DFT results

| Formula | Symmetry | System | Theory | Remark | Result | experiment |
|---|---|---|---|---|---|---|
| BeFeNiSi | - | (110) slab, ~8 Å thick, outermost Be replaced by Ga | GGA-PBE | doubtful | net magnetic moment μ 0.06 Bohr magnetons per atom | - |
| hexagonal Rb3Sb | P63/mmc | (0001) surface, 22.3 Å film | PW91 | - | EA 0.85 eV | Rb3Sb (cubic): electron affinity = 1.2 eV (p-type photocathode) |